[HSEsol] Ag1 Cl4 Na1 (space group P2_1/c): magnetic moment per atom = 0.0 Bohr magnetons per atom
[r2SCAN+rVV10] K2PtF4 (space group P4/mmm): magnetic moment per atom = 0.0 Bohr magnetons per atom
[r2SCAN+rVV10] GdNiCuZnGa2 (space group Cmcm) (remark: the magnetic order is undecided): magnetic moment per atom = 1.2 Bohr magnetons per atom
[r2SCAN+rVV10] K2TlVO4 (space group I-42m): magnetic moment per atom = 0.0 Bohr magnetons per atom
[PBE] Ba2 Cd1 Sb2 (space group Cmc2_1): magnetic moment per atom = 0.0 Bohr magnetons per atom
[PBE] Ni3 Sc1 Zn2 (space group P6/mmm): magnetic moment per atom = 0.0 Bohr magnetons per atom
[HSE06] K2AgCuF6 (space group Fm-3m): magnetic moment per atom = 0.0 Bohr magnetons per atom
[PBE] B2 La1 Os3 (space group P6/mmm): magnetic moment per atom = 0.0 Bohr magnetons per atom
[r²SCAN] Ba1 Rh1 Sb1 (space group P-6m2): magnetic moment per atom = 0.1 Bohr magnetons per atom
[r²SCAN] Co3 Ni1 Si2 V2 (space group Pn-3m): magnetic moment per atom = 0.6 Bohr magnetons per atom
[r²SCAN] LiHfSe2 (space group P-3m1): magnetic moment per atom = 0.0 Bohr magnetons per atom
[r²SCAN] Ba2 F6 Li1 Na1 (space group P2_1/c): magnetic moment per atom = 0.0 Bohr magnetons per atom
[r2SCAN+U] F5 Ni1 Pd1 Rb1 (space group Pmmm): magnetic moment per atom = 0.0 Bohr magnetons per atom
[r2SCAN+rVV10] Cu1 I1 Mn1 Se1 (space group P4/nmm): magnetic moment per atom = 0.0 Bohr magnetons per atom
[PBE] H1 Na1 O1 (space group P4_122): magnetic moment per atom = 0.0 Bohr magnetons per atom
[r2SCAN+rVV10] Fe2 Na1 O3 (space group P-3m1): magnetic moment per atom = 0.0 Bohr magnetons per atom